First-principles data

a free-standing (111) film of 2 cation layers cut from polar orthorhombic (Pca21) ZrO2, polar axis c, with 4 × (O replaced by 2 F) on each face per 46 Å² cell, faces named by its polarization as cut / r2SCAN+rVV10 (remark: not checked against measurements; the film left that phase as it relaxed, and what it became depends on the search; the phase may yet survive in DFT) / excess stress per surface in the direction of the 7.17 Å cell edge (positive values tensile) 0.24 N/m / excess stress per surface transverse to the 7.17 Å cell edge (positive values tensile) 0.31 N/m / excess shear stress per face along the 7.17 Å cell edge (absolute value) 0.56 N/m